Computed values

## FeCo2B (space group Pnma)
r²SCAN results
D(E) averaged from about 0.4 eV below to about 0.4 eV above EF: 0.650 states/eV per atom
DOS spin polarization near EF: -56.94 %
maximum local spin moment: 2.856 Bohr magnetons

## SnF₂O₃S₂ (space group P3₁21)
rev-vdW-DF2 results
mean atomic volume: 15.6 Å^3/atom

## Ta₆V₂HfC₆ (space group Immm), -2.4% biaxial strain in the (010) plane
r²SCAN results
remark: doubtful: the average over energy may be far from the value at the Fermi level itself, and can even change the other way
D(E) averaged from about 0.4 eV below to about 0.4 eV above EF: 0.428 states/eV per atom

## TaPtSe4 (space group P2/m)
rev-vdW-DF2 results
mean atomic volume: 22.6 Å^3/atom

## TaMoS₂Se₂ (space group P6̄m2), -0.8% biaxial strain in the (0001) plane
rev-vdW-DF2 results
D(E) averaged from about 0.2 eV below to about 0.2 eV above EF: 0.501 states/eV per atom
elastic strain energy: 1.987 meV per atom
direction-averaged in-plane stress σip (positive for tension): -1.903 GPa

## ZnCa₂SeO₆ (space group R3), on the lattice of Ca2ZnWO6
PBEsol results
B0: 53 GPa

## Sc2C (space group P-3m1), at 4 GPa
AM05 results
reflectivity at 589 nm: 39.01 %
refractive index at a wavelength of 589 nm: 2.515
optical extinction coefficient at a wavelength of 589 nm: 2.035
refractive index at a wavelength of 193 nm: 1.679
optical extinction coefficient at a wavelength of 193 nm: 1.964

## NbVO₄ (space group Cmm2), spins 120° spiral
PBEsol results
magnetic moment: 0.00 μ_B/atom

## Pd₂ZrSc₃ (space group P4/mmm)
MACE-MPA-0 (machine-learned potential) results
C44: 45.18 GPa
isotropic Poisson ratio (VRH): 0.312
polycrystalline longitudinal elastic wave velocity vl: 4.660 km/s
aggregate shear-wave velocity VS: 2.436 km/s
Debye temperature from elastic constants: 300.2 K

## Ga₆PtCa (space group P4/mmm), -1% biaxial strain in the (001) plane
PET-OMAD-S (machine-learned potential) results
elastic strain energy: 0.629 meV per atom
direction-averaged in-plane stress σip (positive for tension): -0.548 GPa

## IrKTe₂ (space group P3̄m1)
PBEsol results
mean atomic volume: 27.6 Å^3/atom

## PbMg₃SrN₄ (space group Cm)
r²SCAN results
calculated minimum vertical band gap: 0.726 eV

## GdCr2Ge2 (space group I4/mmm)
r²SCAN+SOC results
magnetic moment: 1.41 μ_B/atom

## AgLuSrSSe₂ (space group Cmcm)
HSE06 results
calculated E_gap: 2.37 eV

## LaY5Sb6 (space group C2/m)
r²SCAN results
minimum distance from Sb to its nearest neighbors: 3.077 Å
maximum first-shell Sb–neighbour separation r_max: 3.203 Å

## PtVTe₄ (space group P2/m)
vdW-DF2 results
magnetic moment: 0.26 μ_B/atom

## Ca2VRh3 (space group R-3m)
PBEsol results
theoretical density: 7.091 g/cm^3
average nearest-neighbor distance: 2.639 Å
lattice constant a: 5.545 Å
c-axis lattice parameter: 11.61 Å
average distance from the V site to its 6 nearest neighbors: 2.511 Å

## titanite-type CaSi2O5 (space group C2/c)
PBEsol results
average electron effective mass: 0.44 m₀

## La3TiAl2O9 (space group P-3m1), -3% biaxial strain in the (11-20) plane
r²SCAN results
D(E) averaged from about 0.4 eV below to about 0.4 eV above EF: 0.156 states/eV per atom
DOS spin polarization near EF: 69.81 %
maximum local spin moment: 0.664 Bohr magnetons
elastic strain energy: 21.02 meV per atom
direction-averaged in-plane stress σip (positive for tension): -12.50 GPa

## C₁₈H₁₆N₂O₄ (space group P1̄), at 4.5 GPa
HISS results
calculated minimum vertical band gap: 3.575 eV
directional harmonic mean hole mass ⟨1/mh*⟩⁻¹: 2.237 m₀

## C₆H₈N₂O₄S (space group P2₁/m)
HSE12 results
calculated E_gap: 5.09 eV

## C10H10Br2N2 (space group P-1), at 4 GPa
rVV10 results
average electron effective mass: 1.97 m₀

## Pb₇S₂Se₂Te₃ (space group R3̄m)
HSE06 results
calculated E_gap: 0.94 eV

## Cu4CdHgSn2Te8 (space group Amm2)
r²SCAN results
maximum first-shell Cu–neighbour separation r_max: 2.590 Å

## scandium thiophosphate (ScPS₄) (space group P1̄), -2.25% biaxial strain in the (001) plane
rMS-RPBEl results
remark: doubtful
directional harmonic mean hole mass ⟨1/mh*⟩⁻¹: 1.211 m₀

## LaMg₂As₂ (space group P3̄m1)
r²SCAN results
mean atomic volume: 24.0 Å^3/atom

## Eu2Co3RuSi4 (space group C222), +2% uniaxial strain along [010]
PBEsol results
mean atomic volume: 15.5 Å^3/atom

## ZrY₂N₃ (space group P3̄m1)
LAK results
remark: doubtful: it includes the strain energy of another functional's geometry
ΔEf: -1.89 eV/atom

## Zr₂S₃Se (space group Fmm2), at 12 GPa
HSEsol results
calculated E_gap: 0.00 eV

## Pd₄Hf₃Si₄ (space group Immm)
PBEsol results
B0: 185 GPa

## In₂SeS (space group P2/m)
r²SCAN results
remark: doubtful: it relaxed to a cell whose proportions differ from the given one's by over 8%
B0: 26 GPa

## C₁₄H₁₈Br₂At₂N₂ (space group P1̄), +1.5% uniaxial strain along [100]
r²SCAN results
maximum first-shell N–neighbour separation r_max: 1.352 Å